DFT results

According to DFT-r2SCAN, rhombohedral Ca2Au15Sb2 (space group #166) has a permittivity at 633 nm (ε1) of -10 and a permittivity at 633 nm (ε2) of 15.
According to DFT-r2SCAN, orthorhombic AgAuP4 (space group #65) has a permittivity at 633 nm (ε1) of -1.2 and a permittivity at 633 nm (ε2) of 11.
At the DFT-r2SCAN level, Ca2MgAuN (space group P4/mmm) shows a permittivity at 633 nm (ε1) of 0.21 and a permittivity at 633 nm (ε2) of 2.2.
At the DFT-r2SCAN level, rhombohedral Gd (space group #166) shows a permittivity at 633 nm (ε1) of -0.03 and a permittivity at 633 nm (ε2) of 15.